Calculated properties

## a-In–Ga–Zn–O with cation ratio In:Ga:Zn = 2:3:1, O atom (bonded to 2 In and 1 Ga; 3.30 Å from the defect) at an O vacancy holding one H (charge -1; as H on metal; the missing O was bonded to 3 In and 1 Ga; nearest metals Ga at 2.0 Å, In at 2.3 Å, In at 2.3 Å, In at 2.4 Å and Ga at 2.8 Å)
r2SCAN results
remark: such values missed their lab check; a learned potential made the glass; it may ionize in a larger cell; metals trap two of the electrons, and in HSE06 such forms are almost never as stable as charge +1; includes a lasting rearrangement of the glass
¹⁷O quadrupolar coupling constant C_Q: 5.28 MHz
EFG asymmetry parameter η: 0.23

## Rh(111) with no preadsorbed species, band of the antisymmetric Rh-O stretch of O bonded to C and three Rh (mixed with the skeletal bend at Rh bonded to O and 9 Rh; the lower in wavenumber of 2 such; one mode per cell) at the reacting site before the step OMe* + H* → MeOH (earlier: MeOH dissociates at a bond to H), simulation cell of 1.0 nm²
r2SCAN+rVV10 results
remark: such values missed their lab check in r2SCAN+rVV10
harmonic frequency ω: 321 cm^-1
harmonic freq. (deuterated, H → D): 309 cm^-1

## cubic Sc2O3 (space group Ia-3), Zr on Sc's site next to Zr on Sc's site, in its lowest form at each charge
HSE06 results
remark: the supercell may bias an open shell's anisotropy; not checked against measurements
lower bound over defect orientations of the formation energy change per unit tensile biaxial strain in the (001) plane, charge -1, Fermi level at VBM: -112 meV/%
(dE_f/dε_∥)_max over orientations, (001) biaxial strain, tension positive, q = -1, E$_{F}$ = E$_{VBM}$: -104 meV/%
dE_f/dε for uniaxial stress ∥ [110] (ε > 0 in tension, q = -1, E$_{F}$ = E$_{VBM}$, min. over orientations): -67 meV/%
max. dE_f/dε over orientations (uniaxial stress ∥ [110], tensile ε > 0, q = -1, E$_{F}$ = E$_{VBM}$): -19 meV/%

## single W adatom on one layer of pseudomorphic Mo on Ta(110)
transition-state theory on PBEsol with r2SCAN+rVV10's prefactor results
remark: not checked against measurements; the added element's arrangement is assumed
single-path hopping rate in the most favorable direction at 25 °C: 0.048 s⁻¹
single-path hopping rate in the most favorable direction at 100 °C: 22 s⁻¹
single-path hopping rate in the most favorable direction at 250 °C: 24000 s⁻¹
single-path hopping rate in the most favorable direction at 400 °C: 1.1e+06 s⁻¹

## amorphous HfO$_{2}$ with a surface OH density of 6.7 nm⁻², N atom (in C12H29N3Ta; bonded to C and Ta) of the adsorbed product of the step O-H* + Ta(NtBu)(NEt2)3 → O-Ta(NtBu)(NEt2)2* + HNEt2, coverage 0.84 × 10¹⁴ cm⁻²
PBEsol ΔSCF on r2SCAN+rVV10 geometries results
remark: not checked against measurements; one small patch, and a learned potential made the glass; the product may have lower forms
core-level N 1s binding-energy shift (relative to N bonded to C and Ta in gaseous Ta(NtBu)(NEt2)3): -0.75 eV

## near-interface carbon interstitial in SiO$_{2}$/4H-SiC(1$\bar{1}$00), 1.2 Å into the amorphous SiO2 from interface 2, bonded to 1 C + 3 Si at charge +2, bonded to 4 Si at charge -2, Fermi level at the VBM of 4H-SiC, against graphite
HSE06 results
remark: one site in one model; includes a wider rearrangement of the stack; the defect moves or rebonds away from this site; not checked against measurements
formation energy, charge state +1: 1.35 eV
formation energy, charge state -1: 4.37 eV
formation energy, charge state -2: 7.53 eV

## bixbyite diindium trioxide, complex of substitutional Mg on the In site and an In-site vacancy, at In sites with 6 O neighbors (average 2.18 Å) and 6 O neighbors (average 2.19 Å), spin moment 3 μB in the +1 charge state and 2 μB in the 0 charge state
HISS results
remark: the same atoms are lower as another defect; the host also self-traps holes; such values missed their lab check
vertical emission energy for recombination of a valence band hole with the defect in charge state 0: 0.07 eV
vertical photoionization energy for hole emission from charge state +1: 2.49 eV

## magnesium substituting for Si at the coincidence-matched interface of Si-terminated CoSi$_{2}$(111) and two sheets of graphene, substituting for Si 4.6 Å from the interface plane, one solute atom per 1.10 nm², matched at 3:7 surface cells, rotated by 10.9°, graphene strained by 0.1% and 0.1%
r2SCAN+rVV10 results
remark: not checked against measurements; an idealized interface, with no sites tried inside the graphene
segregation energy from substitutional solution in the CoSi$_{2}$ bulk (negative when the solute is bound): -0.11 eV

## reaction Ti(CH3CH(CH3)O)2* → Ti(CH3CH(CH3)O)* + CH3CH(CH3)O* on Si/Ti-terminated C54-TiSi2(131) (axes a < b < c)
rev-vdW-DF2 results
Ti-O separation at the saddle point for the dissociating bond: 2.88 Å
absolute value of the transition-state imaginary frequency, frozen slab: 97 cm^-1
q$_{Bader}$(ads) at the TS: 0.29 e
ZPE(TS) − ZPE(reactant state): -0.01 eV

## titanium monosilicide (TiSi) (space group Pnma, No. 62), substitutional Ga on the Ti site, chemical potentials bounded by the elemental phases or spontaneous vacancy formation, competing compounds not considered
optB86b-vdW on r2SCAN geometries results
remark: not checked against measurements
defect formation energy of dissolved Ga, Ti-rich chemical potentials, bulk Ga reference: 3.59 eV
defect formation energy of dissolved Ga, Si-rich chemical potentials, bulk Ga reference: 2.04 eV

## bare β-Ga2O3(010), band of the rock of CH3 bonded to N (the 3rd highest in wavenumber of 3 such; 2 modes per cell) at the reacting site after the step SiMe3(NMe2) → SiMe3* + NMe2*, 1.4 nm² cell
r2SCAN+rVV10 results
remark: such values missed their lab check in r2SCAN+rVV10; the product may have lower forms
mean harmonic wavenumber weighted by IR intensity: 1133 cm^-1
harmonic freq. (deuterated, H → D): 843 cm^-1

## amorphous In-Zn-O with In:Zn = 1:2, O atom (bonded to 1 In and 3 Zn; 4.00 Å from the defect) at interstitial H (charge +1; as a hydroxyl; nearest metals Zn at 2.4 Å, Zn at 2.5 Å, In at 2.7 Å, In at 2.7 Å and Zn at 3.0 Å)
r2SCAN results
remark: such values missed their lab check; a learned potential made the glass
¹⁷O quadrupolar coupling constant C_Q: -1.42 MHz
EFG asymmetry parameter η: 0.68

## amorphous InGaZnO4, O atom (neighbours Zn at 1.93 Å (which has 5 O), In at 2.09 Å (5 O), In at 2.12 Å (4 O), Zn at 2.36 Å (4 O); 4.39 Å from the defect) at an O vacancy holding one H (charge 0; as H on metal; the missing O was bonded to 3 In; nearest metals In at 2.0 Å, In at 2.2 Å, In at 2.3 Å, Zn at 3.1 Å and In at 3.1 Å)
r2SCAN results
remark: not checked against measurements; a learned potential made the glass; the structure isn't a minimum in HSE06; it may ionize in a larger cell; this form is never the stable one in HSE06
¹⁷O a$_{iso}$: -56.2 MHz
smallest-magnitude principal value of the ¹⁷O hyperfine tensor: -46.4 MHz
¹⁷O HFC tensor principal value of intermediate magnitude: -46.8 MHz
largest-magnitude principal value of the ¹⁷O hyperfine tensor: -75.3 MHz

## α-cristobalite SiO2(101) with 4.9 single silanols per nm², V atom (in Cl2HOV; bonded to O and 2 Cl, and to O of the surface) of the adsorbed product of the step O-VCl3* + H2O → O-VCl2(OH)* + HCl (earlier: VCl4 binds at O-H and loses Cl as HCl), coverage 0.61 per nm²
r2SCAN on r2SCAN+rVV10 geometries results
remark: the product may have lower forms; less sure, as electrons probably drifted into a level that the hole pulls down
Bader charge on core-ionised V, counting the hole's positive charge: 1.75 e
local spin magnetic moment on V in the core-hole state: 1.20 Bohr magnetons
ΔN$_{Bader}$ of the adsorbate (core-hole state minus ground state, overestimates charge transfer): 0.42

## the gas-phase ligand exchange Mo(CH2CHCH2)Cp(CO)2 + GeH4 → MoHCp(CO)2 + GeH3CH2CHCH2
ωB97M-V//ωB97X-D3(BJ) results
quantum tunnelling correction factor at 100 °C from the Eckart model for the highest transition state: 1
quantum tunnelling correction factor at 200 °C from the Eckart model for the highest transition state: 1
quantum tunnelling correction factor at 300 °C from the Eckart model for the highest transition state: 1
quantum tunnelling correction factor at 400 °C from the Eckart model for the highest transition state: 1

## Mg substituting for Ti with an associated O vacancy at the (100) 180° domain wall in the tetragonal phase of PbTiO$_{3}$, a and b fixed at SrTiO$_{3}$, charge 0, defect at non-polar parent-cell positions (0.5, 0.5, 0.5) and (0.5, 0.5, 0), wall coverage one defect per 65 Å²
LDA on r2SCAN+rVV10 geometries results
remark: not checked against measurements; the defect partly reverses its neighbours
binding energy between defect and domain wall, E$_{b}$ > 0 for attraction: 0.073 eV